Calculated properties

formula & method & remark & result \\
\hline
a-Ge$_{31}$As$_{31}$S$_{38}$ (at.%) & r2SCAN+rVV10 & a learned potential made the glass; this method failed its lab check; its conductivities tend to be low & Allen-Feldman thermal conductivity at 600 K 0.220 W/mK \\
a-Si$_{0.62}$Al$_{0.38}$O$_{0.622}$N$_{0.792}$ & r2SCAN+rVV10 & a learned potential made the glass & density 2.947 g/cm^3; elastic modulus (E) 185.306 GPa; average cation coordination number 4.100; average distance between bonded atoms 1.763 Å; energy of formation ΔE$_f$ -1.916 eV/atom \\